Formula & Case & Functional & Remark & Result \\
\hline
decomposition of adsorbed SiICH3 to adsorbed SiCH3 and adsorbed I on silicon-terminated TiSi(210) (indexed with b < c < a) & - & rev-vdW-DF2 & this method missed its lab check & activation energy from the adsorbed reactant 0.17 eV \\
bare Cu(100) & ordered monolayer of the phosphonic acid C18H39O3P (R-PO(OH)2 → RPO3H* + ½ H2, R = octadecyl) & optB88-vdW on rev-vdW-DF2 geometries & not checked against measurements; a small difference, which magnifies errors; at one density or more, a proton has passed between the heads, so the equation gives their average form & grafting energy per additional molecule between grafting densities of 4.51 and 5.26 nm⁻² (negative = favourable) -3.8 eV \\
amorphous mixed oxide of indium, gallium and zinc in the atomic proportions 1:3:2 & Ga atom (bonded to 4 O; 3.03 Å from the defect) at an O vacancy holding one H (charge -1; as H on metal; the missing O was bonded to 2 In and 1 Ga; nearest metals Ga at 1.8 Å, In at 1.8 Å, In at 2.0 Å, Ga at 3.2 Å and Ga at 3.2 Å) & r²SCAN & such values missed their lab check; a learned potential made the glass; it may ionize in a larger cell; metals trap two of the electrons, and in HSE06 such forms are almost never as stable as charge +1 & ⁷¹Ga QCC (C_Q) 12.6 MHz; quadrupole asymmetry parameter η 0.79 \\
clean TiN(100) & reaction WF6 → WF5* + F* at a full inhibitor layer of acetylacetone (enol) (bound by Hacac → C5H7O2* + ½ H2; 3.4 per nm²), 1.78 nm² surface unit cell & optB88-vdW//r²SCAN+rVV10 & not checked against measurements & apparent barrier (transition state vs. separated reactants) 1.07 eV; change in transition-state energy on inhibition, inhibited minus uninhibited, most favourable site on each surface 3.72 eV \\
dissociation of adsorbed AlHI2 into AlHI* and I* on Al-terminated Al3Ta(110) & - & rev-vdW-DF2 & - & Al-I bond length in the transition state (breaking bond) 3.48 Å; ν_imag of the transition state (magnitude, slab frozen) 28 1/cm; transition-state net Bader charge of the adsorbate -1.12 e; ZPE(TS) − ZPE(reactant state) -0.02 eV \\
gaseous Co(EtCp)2 & 10 Pa diluted in 100 Pa N2 & unimolecular rate theory on r²SCAN-D4//PBE0-D3(BJ) & the same calculation in ωB97M-V missed its lab check on main-group rates; a ground state's spin is unsure & common logarithm of the upper bound to the total one-step unimolecular thermal decomposition rate in s⁻¹ at 100 °C -12.7; common logarithm of the upper bound to the total one-step unimolecular thermal decomposition rate in s⁻¹ at 200 °C -6.2; common logarithm of the upper bound to the total one-step unimolecular thermal decomposition rate in s⁻¹ at 300 °C -2.0; common logarithm of the upper bound to the total one-step unimolecular thermal decomposition rate in s⁻¹ at 400 °C 0.9; conservative (lower-bound) decomposition temperature, total one-step unimolecular rate of 0.01 s⁻¹ 300 °C \\
*C2H5 → *C2H4 + *H over Mo(321) & - & harmonic transition-state theory on optB88-vdW//rev-vdW-DF2 & the same calculation in rev-vdW-DF2 missed its lab check on barriers & lg(k_fwd/s⁻¹) at 200 °C 11.6; lg(k_fwd/s⁻¹) at 300 °C 11.8; lg(k_fwd/s⁻¹) at 400 °C 12.0; lg(k_rev/s⁻¹) at 300 °C, site-normalised, unit coverages 8.9 \\
diamond cubic silicon & oxygen–gold complex (O(i)–Au(Si)), charge 0, spin 1/2, about Cs symmetry, nucleus: Si with 4 Si at 2.33 to 2.36 Å, 4.72 Å from the atom with the most spin, mean of 2 alike & DD-PBE0 on HSE06 geometries & - & Voronoi spin population of the atom 0.016 electrons \\